{"compound": "Al1 Ga4 In3 P8", "space_group": "R3m", "method": "MACE-MPA-0 (machine-learned potential)", "E_f [eV atom⁻¹]": -0.4}
{"compound": "Sc3B5N8", "space_group": "P3m1", "method": "r²SCAN+D3(BJ)", "mass density [g/cm3]": 3.115, "average distance from each atom to its closest neighbor [angstrom]": 1.756, "a [angstrom]": 2.670, "lattice parameter c [angstrom]": 25.99, "d_avg (Sc site to first-shell neighbours) [angstrom]": 2.097}